Simulation summary

1. KRbGd2Se2S2 (space group Pm), 2 + 2 superlattice: DFT (PBEsol) net spin moment 1.8 μ_B/atom
2. MnPd2Pt2Ni3 (space group P4/nmm), 2 + 2 superlattice: r2SCAN meta-GGA net spin moment 1.0 μ_B/atom
3. Fe4Co2SiGe (space group P-4m2), 1 + 1 superlattice: DFT-LDA net spin moment 1.2 μ_B/atom
4. Fe3Co4Cu (space group P4/mmm): DFT (PBEsol) net spin moment 1.8 μ_B/atom
5. Rb2MnBr2Cl2 (space group Cmm2), 2 + 2 superlattice: MGGAC (remark: not the ground state) net spin moment 0.7 μ_B/atom
6. B2 NdCd: HISS (remark: doubtful: the run may have ended in a false, metastable or unconverged electronic or spin state) net spin moment 2.1 μ_B/atom
7. Pd2Pt2CoNi (space group P4mm), 1 + 1 superlattice: LDA (VWN) net spin moment 0.7 μ_B/atom
8. Co4Ni4N (space group I4/mmm), 1 + 1 superlattice: DFT (PBEsol) net spin moment 0.8 μ_B/atom